{"compound": "4H-SiC", "system": "substitutional Be impurity at the C site, global-minimum configuration found for each charge state", "method": "hybrid DFT (HSE06)", "remark": "the same atoms are lower as another defect; not checked against measurements", "minimum eigenvalue of the elastic dipole tensor P(q = -2), electron chemical potential at the VBM (positive for a defect that expands the host) [eV]": 13.1, "intermediate principal value of the force dipole tensor (elastic dipole, positive for dilation of the crystal) in the -2 charge state, EF at the valence band top [eV]": 13.1, "largest elastic dipole eigenvalue at charge -2, Fermi energy at the valence-band maximum (positive if the lattice expands) [eV]": 20.8}
{"compound": "corundum (Al2O3)", "system": "substitutional C impurity at the Al site complexed with an O self-interstitial, global-minimum configuration found for each charge state", "method": "DFT (r2SCAN)", "remark": "not checked against measurements", "minimum eigenvalue of the elastic dipole tensor P(q = -1), electron chemical potential at the VBM (positive for a defect that expands the host) [eV]": 7.5, "intermediate principal value of the force dipole tensor (elastic dipole, positive for dilation of the crystal) in the -1 charge state, EF at the valence band top [eV]": 27.4, "largest elastic dipole eigenvalue at charge -1, Fermi energy at the valence-band maximum (positive if the lattice expands) [eV]": 37.3}